{"formula": "NaPb2Br5 (sodium lead bromide)", "sg": "No. 140", "xc": "DD-r2SCANH with spin-orbit coupling", "difference between the lowest direct and fundamental band gaps (E_dir − Eg) in DD-r2SCANH [eV]": 0.00}
{"formula": "BaCuBr3", "sg": "Cc", "xc": "DD-r2SCANH with spin-orbit coupling", "difference between the lowest direct and fundamental band gaps (E_dir − Eg) in DD-r2SCANH [eV]": 0.00}
{"formula": "Cs2GeCl4", "sg": "No. 63", "xc": "DD-r2SCANH with spin-orbit coupling", "difference between the lowest direct and fundamental band gaps (E_dir − Eg) in DD-r2SCANH [eV]": 0.01}
{"formula": "Cs2NiCl6 (cesium nickel chloride)", "sg": "No. 225", "xc": "DD-r2SCANH with spin-orbit coupling", "difference between the lowest direct and fundamental band gaps (E_dir − Eg) in DD-r2SCANH [eV]": 0.04}
{"formula": "Hf3GeO8", "sg": "I-42m", "xc": "DD-r2SCANH with spin-orbit coupling", "difference between the lowest direct and fundamental band gaps (E_dir − Eg) in DD-r2SCANH [eV]": 0.14}
{"formula": "LaCoO3 (lanthanum cobaltite)", "sg": "No. 167", "xc": "DD-r2SCANH with spin-orbit coupling", "difference between the lowest direct and fundamental band gaps (E_dir − Eg) in DD-r2SCANH [eV]": 0.05}
{"formula": "Bi2O3 (bismuth(III) oxide)", "sg": "No. 12", "xc": "DD-r2SCANH with spin-orbit coupling", "difference between the lowest direct and fundamental band gaps (E_dir − Eg) in DD-r2SCANH [eV]": 0.40}
{"formula": "AgScMo2O8 (silver scandium molybdenum oxide)", "sg": "No. 164", "xc": "DD-r2SCANH with spin-orbit coupling", "difference between the lowest direct and fundamental band gaps (E_dir − Eg) in DD-r2SCANH [eV]": 0.00}